Calculated properties

With DFT-r2SCAN, we obtain for Pd10SeS (space group P-1) a calculated band gap of 0.00 eV.
With DFT (LDA), we obtain for the (100) surface of NiCu2Si (space group I-4m2) (9.0 Å film) a calculated band gap of 0.00 eV.
With DFT-r2SCAN, we obtain for Mg3Y3Cu2Ga (space group P-62m, No. 189) a calculated band gap of 0.00 eV.
With DFT-PBEsol, we obtain for a (11-20) slab of BaCdOPo (space group P63mc, No. 186) (d_slab = 8.9 Å) a calculated band gap of 1.70 eV.
Calculations on the (001) surface of V2MoGe6 (space group C222) (13.2 Å film) with PBEsol+DMFT yield a calculated band gap of 0.00 eV.
Calculations on the (100) surface of Sc3AsTe (space group P21/m) (12.8 Å film) with r2SCAN+SOC yield a calculated band gap of 0.00 eV.
Calculations on Sc6GeTe2S3 (space group C2, No. 5) with DFT-HSE06 yield a calculated band gap of 0.00 eV.
With DFT-HSE06, we obtain for CdInGaSe2Te2 (space group C2) a calculated band gap of 1.78 eV.
Calculations on a (100) slab of InGaNSb (space group Pmn21, No. 31) (d_slab = 5.7 Å) with DFT-HSE06 yield a calculated band gap of 1.25 eV.
With DFT-HSE06, we obtain for TaRhNiCu (space group I-4m2) a calculated band gap of 0.00 eV.
With DFT-r2SCAN, we obtain for Mo3W3Si2 (space group R32, No. 155) a calculated band gap of 0.00 eV.
With GAM, we obtain for a (10-10) slab of GaAl2C (space group P63/mmc, No. 194) (d_slab = 13.2 Å) a calculated band gap of 0.00 eV.
With DFT-HSE06, we obtain for Pd8BiP3 (space group Cm, No. 8) a calculated band gap of 0.00 eV.
With OFR2, we obtain for Sc4BiTeS2 (space group Pmmm, No. 47) a calculated band gap of 0.00 eV.
With GAM, we obtain for Ga2AlAs3 (space group P31m, No. 157) a calculated band gap of 0.88 eV.
With DFT-PBEsol, we obtain for a (110) slab of Ti2WRu (space group P4/mmm, No. 123) (d_slab = 4.3 Å) a calculated band gap of 0.00 eV.
With DFT-HSE06, we obtain for MgRuIrGe (space group F-43m, No. 216) a calculated band gap of 0.00 eV.
With DFT-r2SCAN, we obtain for a (10-10)-oriented film of Zr8NO2 (about 12 Å thick, orientation given in the ordered crystal's axes, with carbon in place of the outermost oxygen) a calculated band gap of 0.00 eV.
With DFT-PBEsol, we obtain for the (110) surface of LiGaSi (space group F-43m) (22.6 Å film) a calculated band gap of 0.00 eV.
Calculations on a (11-20) slab of Mg2BiN (space group R-3m, No. 166) (d_slab = 6.6 Å) with DFT-PBEsol (remark: doubtful: the gap is so narrow that the bands may be crossed or inverted) yield a calculated band gap of 0.13 eV.
Calculations on the (110) surface of Ti5CN4 (space group I4/mmm) (8.4 Å film) with DFT-PBEsol yield a calculated band gap of 0.00 eV.
With r2SCAN0, we obtain for InGa3As2P2 (space group Pmm2) a calculated band gap of 2.36 eV.
With HISS, we obtain for a (110) slab of TiRu5Al4 (space group P4/mmm, No. 123) (d_slab = 4.2 Å) a calculated band gap of 0.00 eV.
With DFT-PBEsol, we obtain for NbRuAu (space group Cmcm, No. 63) a calculated band gap of 0.00 eV.
With DFT-HSE06, we obtain for CuNi2Ag3Al2 (space group Pmm2) a calculated band gap of 0.00 eV.
With r2SCAN+rVV10, we obtain for Co2WSi2 (space group I4/mmm, No. 139) a calculated band gap of 0.00 eV.
With DD-RSH-CAM, we obtain for BaCdCr2O8 (space group I-4m2, No. 119) a calculated band gap of 5.42 eV.
Calculations on InAlPSb (space group P3m1, No. 156) with HISS yield a calculated band gap of 0.77 eV.
With DFT-PBEsol, we obtain for the (110) surface of Pt2Ni8Ga (space group C2/m) (10.4 Å film) a calculated band gap of 0.00 eV.
With HISS, we obtain for Ag3PTe4 (space group Pmn21) a calculated band gap of 1.09 eV.
Calculations on Y2Sc3 (space group I4/mmm) with DFT-HSE06 yield a calculated band gap of 0.00 eV.
With HSE03, we obtain for a (001) slab of ScPtGe (space group Pnma, No. 62) (d_slab = 11.1 Å) a calculated band gap of 0.00 eV.